Compound; Symmetry; Method; avg. Bader charge (U) [e]; avg. Bader charge (Ru) [e]; avg. Bader charge (S) [e]
orthorhombic RuS₃U; Pnma; DFT (r2SCAN); 2.07; 0.62; -0.90